DFT results

crystal; symmetry; method; volume per atom [Å^3/atom]
AsNa₂S₂ScSe₂; P2/m; PET-MAD-S 1.6 (machine-learned potential); 22